Calculated properties

Compound	Symmetry	System	Functional	Remark	Magnetic moment per atom [μB/atom]
MnNbAs$_{2}$	P$\bar{3}$m1	-1% biaxial strain in the (0001) plane	GGA-PBE	doubtful: it relaxed to a cell whose proportions differ from the given one's by over 8%	0.9
CuCrS$_{2}$	R3m	-	LAK	-	0.8
MnFe$_{3}$N	P4/mmm	-	LDA	-	1.8
MnGaTaO$_{5}$	C2/c	-	r²SCAN	-	0.0
Co$_{2}$HfO$_{4}$	P4$_{1}$	-	PBE+U	-	0.0
GdCo$_{4}$B$_{4}$	P4$_{2}$/nmc	-	GGA-PBE	-	0.8
RuWNiAl	F$\bar{4}$3m	on the lattice of RuCoNiAl	WC	-	0.0
HgNi$_{2}$As$_{2}$O$_{8}$	Fddd	-	r²SCAN	-	0.0